Simulation summary

At the a hydrogen-like model (on r2SCAN+rVV10's band mass) level, the Ag interstitial in MgHg2Te3 [Cc, No. 9] (remark: a hydrogen-like estimate) shows a defect donor level below the conduction band edge of 0.01 eV and a min(ET − EV, EC − ET) for the deepest defect level of 0.01 eV.
At the r2SCAN, against HSE06's band edges level, a Ca dopant on a Lu site in Lu3ScS6 [R3, No. 146] shows a defect donor level below the conduction band edge of 2.83 eV, an energy of the defect's acceptor level (E_VBM = 0) of 0.37 eV and a min(ET − EV, EC − ET) for the deepest defect level of 0.37 eV.
According to r2SCAN, against HSE06's band edges, a Cu dopant on a Zn site in Mg2ZnS3 [Cc, No. 9] has a defect donor level below the conduction band edge of 3.59 eV, an energy of the defect's acceptor level (E_VBM = 0) of 1.73 eV and a min(ET − EV, EC − ET) for the deepest defect level of 1.73 eV.
According to r2SCAN, against HSE06's band edges, the Co interstitial in y-Y2Si2O7 has a defect donor level below the conduction band edge of 2.03 eV, an energy of the defect's acceptor level (E_VBM = 0) of 5.72 eV and a min(ET − EV, EC − ET) for the deepest defect level of 3.11 eV.